Simulation summary

With CCSD(T)//ωB97X-D3(BJ), we obtain for dissociative ionization of gaseous PH(OH) into P(OH) + H⁺ + 2 e⁻ by electron impact (remark: not checked against measurements) a 0 K thermochemical limit for the reaction of 16.69 eV.
With r2SCAN-D4//ωB97X-D3(BJ), we obtain for the gas-phase ion-pair formation e⁻ + SiCl2(OH2) → SiCl(OH2)⁺ + Cl⁻ + e⁻ (remark: not checked against measurements) a 0 K thermochemical limit for the reaction of 7.24 eV.
With r2SCAN-D4//ωB97X-D3(BJ), we obtain for the gas-phase dissociative ionization e⁻ + InMe2(iBu) → InMe(iBu) + CH3⁺ + 2 e⁻ (remark: not checked against measurements) a 0 K thermochemical limit for the reaction of 12.58 eV.
Calculations on the gas-phase DEA reaction BH₃ + e⁻ → BH₂ + H⁻ with PBE0-D3(BJ)//ωB97X-D3(BJ) (remark: not checked against measurements) yield a 0 K thermochemical limit for the reaction of 3.73 eV.
With CCSD(T)//ωB97X-D3(BJ), we obtain for the Br⁻ + Nb channel in DEA to gaseous NbBr (remark: not checked against measurements) a 0 K thermochemical limit for the reaction of 0.63 eV.
With CCSD(T)//ωB97X-D3(BJ), we obtain for the gas-phase electron-impact dissociative ionization e + GaH₃(PH₃) → GaH₂(PH₃)⁺ + H + 2e (remark: not checked against measurements) a 0 K thermochemical limit for the reaction of 9.37 eV.
Calculations on the gas-phase dissociative electron attachment e⁻ + RhF2(NH2) → RhF(NH2)⁻ + F with B2GP-PLYP-D3(BJ)//ωB97X-D3(BJ) (remark: not checked against measurements; a ground state's spin is unsure) yield a 0 K thermochemical limit for the reaction of 1.35 eV.
With PBE0-D3(BJ)//ωB97X-D3(BJ), we obtain for the gas-phase ion-pair formation e⁻ + Ta(NEtMe)3 → Ta(NEtMe)2⁺ (rearranged) + NEtMe⁻ + e⁻ (remark: not checked against measurements; a ground state's spin is unsure) a 0 K thermochemical limit for the reaction of 8.37 eV.
Calculations on the gas-phase ion-pair formation e⁻ + c-Si5H10 → H9Si5⁺ (SMILES [SiH]1[SiH2][SiH2][SiH2][SiH2]1) + H⁻ + e⁻ (parent molecule: cyclopentasilane) with CCSD(T)//ωB97X-D3(BJ) (remark: not checked against measurements) yield a 0 K thermochemical limit for the reaction of 9.69 eV.
With r2SCAN-D4//ωB97X-D3(BJ), we obtain for the gas-phase dissociative electron attachment e⁻ + AlMe(OSiMe3) → AlMe + OSiMe3⁻ (remark: not checked against measurements) a 0 K thermochemical limit for the reaction of 1.58 eV.
With ωB97M-V//ωB97X-D3(BJ), we obtain for the gas-phase DEA reaction WF₂Cl₃ + e⁻ → WF₂Cl₂ + Cl⁻ (remark: not checked against measurements) a 0 K thermochemical limit for the reaction of -0.31 eV.
Calculations on the F-loss channel forming MoF₂Cl⁻ in DEA to gaseous MoF₃Cl with B2GP-PLYP-D3(BJ)//ωB97X-D3(BJ) (remark: not checked against measurements) yield a 0 K thermochemical limit for the reaction of 2.89 eV.